{"compound": "Ni₃RuGe₃Si", "space_group": "Pm", "method": "PBEsol", "lattice constant a [angstrom]": 5.541, "b [angstrom]": 3.142, "c [angstrom]": 6.061, "D_calc [g/cm3]": 8.233, "average nearest-neighbor distance ⟨d_NN⟩ [angstrom]": 2.344, "angle β between the conventional lattice vectors a and c [degrees]": 90.29}
{"compound": "Al2PAs", "space_group": "Pm", "method": "RPBE", "calculated minimum direct energy gap [eV]": 1.492}
{"compound": "ordered Ge₀.₆₂₅Sn₀.₃₇₅", "space_group": "Pm", "method": "r2SCAN", "enthalpy of formation [eV/atom]": 0.1}
{"compound": "ZnHgCdTe₃", "space_group": "Imm2", "method": "PET-OMAD-S (machine-learned potential)", "V/N [Å3/atom]": 32}